Calculated properties

CH₃CCCCH₃ adsorbed on CoSi₂(110) exposing both Co and Si atoms | rev-vdW-DF2 | sum of net atomic Bader charges over the adsorbate -1.77 e | ΔΦ (after minus before adsorption) at one adsorbate per 1.21 nm² -0.59 eV | highest-frequency harmonic mode of the adsorbate 3007 cm^-1
4H-SiC(0001), with one H on each top Si atom, after adsorbing 12.2 H per nm², removal of one surface atom as CH4(g), 0.98 nm² supercell | RPBE//r2SCAN+rVV10 (remark: not checked against measurements; a rebuilt layer, which a real surface needn't reach; an upper bound; on the hexagonally stacked one of this polytype's two terraces) | ΔE_removal at the most favorable site found, with any ligands drawn from the surface -0.81 eV
a shorted capacitor of tetragonal (P4mm) BaTiO3 (001) between Rh(001) electrodes, 17 cation planes thick, ending in TiO2, fcc Rh strained to fit the film, abrupt single-domain model, at the interface that the polarization points toward | r2SCAN+rVV10 (remark: not checked against measurements) | number of contacts per unit area between film O and electrode Rh atoms 12.7 per nm² | shortest O(film)–Rh(electrode) distance 2.04 Å | mean interfacial bond length between film O and electrode Rh 2.04 Å | number of contacts per unit area between film Ti and electrode Rh atoms 25.4 per nm² | shortest Ti(film)–Rh(electrode) distance 2.77 Å | mean interfacial bond length between film Ti and electrode Rh 2.77 Å
the second intermediate in the aqueous cleavage of the Si-H bond of Si(GeH3)(SiH3)(OH)-H (a cluster model of SiGe) by F⁻, 3 further explicit waters, etchant at 1 mol/L, associative path; at this point: with the bond broken and a new group on the center | ωB97M-V/SMD//B3LYP-D4 | partial charge on the central Si from IAO population analysis 1.18 e | IAO charge on the leaving H -0.52 e | WBI(Si–F, new bond) 0.58
free-standing (101) slab of polar orthorhombic (Pca21) ZrO₂ with 12 cation layers, polar axis [001], coverage of 3 H₂O per 37 Å² on each face, with 1 H⁺ per 37 Å² shifted from the positive face to the negative face | one-shot HSE06 on r2SCAN+rVV10 orbitals and geometries (remark: not checked against measurements; sensitive to the arrangement of H; the k-mesh can miss a band edge) | electron affinity from the bulk CBM at the positive polar surface 0.66 eV | electron affinity (EA) based on the bulk conduction band edge, on the face with negative polarisation charge 0.52 eV
surface reaction CH₂CHCCH₂* + O* ⟶ CH₂CCHCH* + OH* on the Ru(10-15) slab | rev-vdW-DF2 (remark: not checked against measurements) | reaction energy with each species adsorbed separately 0.04 eV
carbon in Fd-3m, substitutional B atom neighboring H at an interstitial site, charge 0, atom: B with 1 H at 1.19 Å and 4 C at 1.53 to 1.87 Å, part of the defect | PBEsol ΔSCF on r2SCAN geometries (remark: such values missed their lab check, which had only other elements) | B 1s core-level binding energy shift relative to substitutional B on the C site in charge state -1 2.72 eV
a-Si₃N₄ with 4.3 NH₂/nm² and 4.3 NH/nm², reaction N-H* + WOCl4 → N-WOCl3* + HCl, 1.16 nm² slab cell, gas phase at 10 Pa | transition-state theory on r2SCAN+rVV10 (remark: not checked against measurements; its edge-sharing tetrahedra may be unusually reactive; one patch of a glass that a learned potential made; the slab has a lower form) | Arrhenius activation energy for product desorption into the gas phase at 250 °C 0.23 eV | log10 of the product desorption prefactor in s⁻¹ (250 °C) 14.5 | log10(k_des/s⁻¹) of the gaseous product at 250 °C 12.3
monoclinic HfO₂ (P21/c) (011) surface, with water at a chemical potential of -1.0 eV from a free molecule's energy at 0 K, lowest termination found | r2SCAN+rVV10 (remark: this method missed its lab check) | surface energy 1.11 J/m²
bare Ru(0001) surface versus a methylated amorphous SiO₂ surface used to model SiOCH, with 2.8 Si-CH₃ and 1.4 OH per nm², initial uptake of dicarbonyl(cyclopentadienyl)cobalt after the inhibitor acetylacetone (enol) (100 Pa; a layer with a one-molecule gap in each cell wherever it stays), under 10 Pa of precursor | transition-state theory on optB88-vdW//r2SCAN+rVV10 (no better than guessing on published processes) (remark: r2SCAN+rVV10 missed its lab check on sticking probabilities; first steps on ideal surfaces, not a film's selectivity; one patch of a glass that a learned potential made; the slab may have a lower form; this approach missed its lab check on selectivity; uptake on Ru(0001) is rough) | log10(R_Ru(0001)/R_SiOCH) for uptake at 150 °C 15.0 | log10(R_Ru(0001)/R_SiOCH) for uptake at 250 °C 12.6 | log10(R_Ru(0001)/R_SiOCH) for uptake at 350 °C 11.2
bare W(110) versus amorphous Si₃N₄ with 4.3 NH₂ and 4.3 NH per nm², initial uptake of bis(ethylbenzene)molybdenum after the inhibitor trimethoxy(propyl)silane (100 Pa; a layer with a one-molecule gap in each cell wherever it stays), under 10 Pa of precursor | transition-state theory on optB88-vdW//r2SCAN+rVV10 (no better than guessing on published processes) (remark: r2SCAN+rVV10 missed its lab check on sticking probabilities; first steps on ideal surfaces, not a film's selectivity; one patch of a glass that a learned potential made; the slab has a lower form; this approach missed its lab check on selectivity) | log10(R_W(110)/R_Si₃N₄) for uptake at 150 °C 14.7
Al(CH3)3I adsorbed on Al-terminated Al3Ti(110) | rev-vdW-DF2 (remark: this method missed its lab check) | formation energy w.r.t. Al(s) + CH₄(g) + HI(g) + H₂(g) -0.14 eV
V₂B₃ in Cmcm, single-crystalline, (100) top surface, I ∥ [001], specularity parameter p = 0 at all surfaces | r2SCAN + a Boltzmann size-effect model (remark: not checked against measurements; its bulk resistivity comes from a calculation that missed its lab check) | resistivity at 295 K for a film thickness of 5 nm 19.9 μΩ-cm | resistivity at 295 K for a film thickness of 10 nm 15.2 μΩ-cm | resistivity at 295 K for a film thickness of 20 nm 12.7 μΩ-cm
second transition state in the aqueous cleavage of the Si-C bond of SiF3-CH(SiH3)2 (a cluster model of SiC or SiCO) by HF, 3 further explicit waters, etchant at 1 mol/L, associative path; at this point: Si-O forms, Si-C breaks and 2 H transfers | ωB97M-V/SMD//B3LYP-D4 | Wiberg bond index (WBI) for the Si-C bond to the departing group 0.49 | partial charge on the central Si from IAO population analysis 2.02 e | IAO charge on the leaving C -1.26 e
gaseous OsI4, name: osmium tetraiodide | CCSD(T)//ωB97X-D3(BJ) (remark: not checked against measurements; the ion may have a lower form) | IP_ad 8.04 eV
one layer of PtS₂ placed on one layer of In₂Se₃ in its polar α phase, 2×2/√3×√3 stacking, 30° rotation, mismatch taken up by the polar layer, its dipole and fourfold-coordinated side facing PtS₂ | rev-vdW-DF2 (remark: not checked against measurements) | valence band maximum with respect to the top-surface vacuum level -5.514 eV | E_C − E_vac,top -4.807 eV